## Ag5Cu4 in P-3m1, No. 164
GGA-PBEsol results
remark: without LO-TO splitting
highest zone-center phonon frequency: 258 cm-1

## VW3CN3 in P3m1
PET-MAD-S 1.6 (machine-learned potential) results
remark: without LO-TO splitting
highest zone-center phonon frequency: 657 cm-1